Calculated properties

compound & symmetry & system & method & remark & result \\
\hline
silicon carbide & No. 216 & Se_Si at the ESF on the (111) plane, charge state 0 & r²SCAN & not checked against measurements; the charge may not stay on the guest; a lower structure may be missing & segregation energy at the site closest to the fault plane (negative = bound) -0.081 eV; Δγ per 1% of sites (dilute random solution estimate) 5.5 mJ/m² \\
Ge & Fd-3m & Te on Ge's site at the coherent twin boundary on (111), charge 0 & r²SCAN & not checked against measurements; the reference site may not be converged; the charge may not stay on the guest; a lower structure may be missing & segregation energy at the site closest to the fault plane (negative = bound) -0.122 eV; minimum segregation energy among sites near the fault, negative if attractive -0.285 eV; Δγ per 1% of sites (dilute random solution estimate) -6.7 mJ/m² \\